DFT results

crystal; symmetry; system; method; remark; result
ordered Hf0.5Zr0.5O2; Pc; Sb(Hf), net spin 1 μB at charge -2 and 0 μB at charge -3, in a metastable form at charge -3; HSE06 hybrid DFT; "one charge is never the lowest (negative U); the same atoms are lower as another defect; the host also self-traps holes; such values missed their lab check"; emission FWHM at 0 K for hole capture in charge state -3 0.44 eV
Si-I; -; nearest-neighbor O(i)–S(Si) pair, net spin 0 μB at charge +2 and 1 μB at charge +1; HSE06 hybrid DFT; such values missed their lab check; "full width at half maximum of the emission band at 0 K for electron capture at charge +2 0.04 eV; emission FWHM at 0 K for hole capture in charge state +1 0.13 eV"
zinc-blende GaAs; F-43m; Ir on Ga's site, net spin 0 μB at charge +2 and 1 μB at charge +1; HISS; such values missed their lab check; full width at half maximum of the emission band at 0 K for electron capture at charge +2 0.13 eV
zinc-blende CSi; -; Fe(Si), net spin 4 μB at charge 0 and 5 μB at charge -1; HISS; such values missed their lab check; "full width at half maximum of the emission band at 0 K for electron capture at charge 0 0.39 eV; emission FWHM at 0 K for hole capture in charge state -1 0.37 eV"
wurtzite GaN; -; nearest-neighbor Va(Ga)–Fe(Ga) pair, net spin 2 μB at charge 0 and 3 μB at charge -1; DD-r2SCAN; "the spin is unsure; may be a broken-symmetry spin state; such values missed their lab check"; emission FWHM at 0 K for hole capture in charge state -1 0.34 eV
GaInO4Zn; P2/m; nearest-neighbor N(O)–Mg(Zn) pair, with its cations ordered, on the O site with 2 Ga + 2 Zn neighbours at a mean 2.03 Å, net spin 1 μB at charge +2 and 0 μB at charge +1, in a metastable form at charge +2; DD-r2SCAN; "one charge is never the lowest (negative U); the pair isn't bound at some charges; such values missed their lab check"; full width at half maximum of the emission band at 0 K for electron capture at charge +2 0.61 eV
sinoite (N2OSi2); -; Ni(Si), net spin 4 μB at charge 0 and 3 μB at charge -1; HISS; "the spin is unsure; such values missed their lab check"; full width at half maximum of the emission band at 0 K for electron capture at charge 0 0.66 eV
cubic BN; -; Co(B), net spin 1 μB at charge +1 and 2 μB at charge 0; HISS; such values missed their lab check; full width at half maximum of the emission band at 0 K for electron capture at charge +1 0.57 eV
alpha-Al2O3; -; nearest-neighbor Va(O)–Ge(Al) pair, net spin 0 μB at charge +3 and 1 μB at charge +2, in a metastable form at charge +2; HISS; "one charge is never the lowest (negative U); the pair isn't bound at some charges; such values missed their lab check"; "full width at half maximum of the emission band at 0 K for electron capture at charge +3 0.75 eV; emission FWHM at 0 K for hole capture in charge state +2 0.78 eV"
w-AlN; -; nearest-neighbor Va(Al)–C(N) pair, net spin 0 μB at charge 0 and 1 μB at charge -1, in a metastable form at charge -1; HISS; "it has rearranged away from the named sites; one charge is never the lowest (negative U); the same atoms are lower as another defect; such values missed their lab check"; "full width at half maximum of the emission band at 0 K for electron capture at charge 0 0.65 eV; emission FWHM at 0 K for hole capture in charge state -1 0.68 eV"
β-N4Si3; -; Ta(i), net spin 3 μB at charge +2 and 2 μB at charge +1; HISS; such values missed their lab check; "full width at half maximum of the emission band at 0 K for electron capture at charge +2 0.52 eV; emission FWHM at 0 K for hole capture in charge state +1 0.57 eV"
MgO; Fm-3m; Pb(Mg), net spin 0 μB at charge +2 and 1 μB at charge +1; r2SCAN meta-GGA; such values missed their lab check; full width at half maximum of the emission band at 0 K for electron capture at charge +2 0.82 eV
diamond (C); -; nearest-neighbor H(i)–Be(C) pair, net spin 1 μB at charge 0 and 0 μB at charge -1; DD-r2SCAN; such values missed their lab check; "full width at half maximum of the emission band at 0 K for electron capture at charge 0 0.51 eV; emission FWHM at 0 K for hole capture in charge state -1 0.38 eV"
zinc-blende Si0.5Ge0.5; -; nearest-neighbor Va(Ge)–Ga(Si) pair, an ordered alloy, net spin 1 μB at charge 0 and 2 μB at charge -1; r2SCAN meta-GGA; "the same atoms are lower as another defect; the spin is unsure; such values missed their lab check"; "full width at half maximum of the emission band at 0 K for electron capture at charge 0 0.09 eV; emission FWHM at 0 K for hole capture in charge state -1 0.03 eV"
m-HfO2; -; nearest-neighbor N(i)–Ti(Hf) pair, net spin 0 μB at charge -1 and 1 μB at charge -2, in a metastable form at charge -1; HSE06 hybrid DFT; "one charge is never the lowest (negative U); the host also self-traps holes; such values missed their lab check"; emission FWHM at 0 K for hole capture in charge state -2 0.53 eV
baddeleyite (O2Zr); -; Cu(Zr), net spin 1 μB at charge -2 and 0 μB at charge -3; HISS; "the host also self-traps holes; such values missed their lab check"; emission FWHM at 0 K for hole capture in charge state -3 0.54 eV